* monoclinic Li3V2O5 in C2/m, pair: Li V: a learned potential, in random cells that it relaxed and DFT didn't ordering energy by a learned potential, in cells that it relaxed and DFT didn't 49 meV per atom